Computed values

6H-ZnS [P6_3mc], initially P63mc, polymorph 2 | LDA (remark: doubtful: it includes the strain energy of another functional's geometry) | relative energy E_rel vs. the P63mc (form 1) polymorph -0.16 meV atom⁻¹